rVV10 gives Hf3Ge2 (space group P4/mbm) a lattice constant a of 7.209 Å and a lattice constant c of 3.707 Å. Measurements on it find a = 7.06, c = 3.72 Å (U3Si2 type). MS2 gives full-Heusler Ru$_2$VSi a lattice constant a of 5.894 Å.